Crystal & System & Method & Remark & Isotropic HFCC of magnesium-25 [MHz] & b(²⁵Mg) = (A∥ − a)/2 [MHz] \\
\hline
rock salt magnesium oxide & H interstitial ($\mathrm{H_{i}}$), charge 0, spin 1/2, about Td symmetry, nucleus: Mg with 6 O at 2.06 to 2.11 Å, 3.51 Å from the atom with the most spin, mean of 12 alike & r²SCAN on HSE06 geometries & this charge is never the stable one; the isotropic part lacks core polarization & -0.67 & -0.15 \\